DFT results

orthorhombic CuGa$_{4}$ intermetallic (Cmmm) by r²SCAN => interband ε2 (0.5 eV) 120, interband ε2 (0.75 eV) 61, interband ε2 (1 eV) 44, interband ε2 (1.25 eV) 43, interband ε2 (1.5 eV) 32, interband ε2 (2 eV) 31